First-principles data

According to HSE06 ΔSCF on r2SCAN+rVV10 geometries, a surface O atom (bonded to 2 Hf, and to Hf of the adsorbate; 0.2 Å below the adsorbate-free surface's top heavy atom) beside reacted Hf(NMe2)4 (turned into C8H25HfN4 (with H from the slab, on N and O)) on amino-functionalized (001) facet of monoclinic-phase HfO2, carrying 3.8 NH2 bridges and 3.8 OH bridges per nm² (θ = 0.95 nm⁻²) (remark: its lab check passed, but had no case like this; the surface is metastable, as it has a lower form; other products may be lower) has a core-level O 1s binding energy (from the vacuum level of the adsorbate-free surface, calibrated to one measured line) of 534.21 eV and a core-level O 1s binding-energy shift (relative to the substrate's own line) of -0.48 eV.

According to PBEsol ΔSCF on r2SCAN+rVV10 geometries, a surface O atom (bonded to H and Si, and to Sn of the adsorbate; 3.3 Å below the adsorbate-free surface's top heavy atom) beside intact adsorbed SnCl4 on SiO2(101) (α-cristobalite, OSiMe3: 2.4 nm⁻², OH: 2.4 nm⁻²) (θ = 0.61 nm⁻²) (remark: its lab check passed, but had no case like this; one of several forms of this termination) has a core-level O 1s binding energy (from the vacuum level of the adsorbate-free surface, calibrated to one measured line) of 538.31 eV and a core-level O 1s binding-energy shift (relative to the substrate's own line) of 1.08 eV.

At the r2SCAN ΔSCF on r2SCAN+rVV10 geometries level, an O atom (bonded to H and C, and to Zn of the surface; donating an H bond to O) of intact adsorbed iPrOH on hydroxylated wurtzite ZnO(0001), with 5.6 bridging OH per nm² (coverage 0.92 per nm²) (remark: the slab has an unscreened polarization field; the slab's own field lowers the top's lines by roughly 0.2 eV against the substrate's; at best metastable, as a reacted form is lower; a bond of the surface opens) shows a core-level O 1s binding energy (from the vacuum level of the adsorbate-free surface, calibrated to one measured line) of 535.31 eV, a core-level O 1s binding-energy shift (relative to the substrate's own line) of 2.03 eV and an initial-state part of the O 1s shift (relative to the substrate's own line) of 0.82 eV.

According to r2SCAN ΔSCF on r2SCAN+rVV10 geometries, an O atom (bonded to H and P; accepting an H bond from O, donating an H bond to O) of intact adsorbed BuPO3H2 on OH-terminated amorphous Al2O3 (7.2 OH nm⁻²) (θ = 0.45 nm⁻²) (remark: its lab check passed, but had no case like this; one small patch, and a learned potential made the glass; the surface is metastable, as it has a lower form) has a core-level O 1s binding energy (from the vacuum level of the adsorbate-free surface, calibrated to one measured line) of 538.42 eV, a core-level O 1s binding-energy shift (relative to the substrate's own line) of 2.39 eV, an initial-state part of the O 1s shift (relative to the substrate's own line) of 1.77 eV and a final-state (screening) part of the O 1s shift (relative to the substrate's own line) of 0.62 eV.